First-principles data

low-density a-InGaZnO4 (ρ = 4.75 g/cm³), O atom (bonded to 1 In, 1 Ga and 1 Zn at 1.85 to 2.07 Å), defect-free quenched configuration #7 by r2SCAN with semicore states (remark: such values missed their lab check; a learned potential made the glass) -> ¹⁷O quadrupolar coupling constant C_Q -4.69 MHz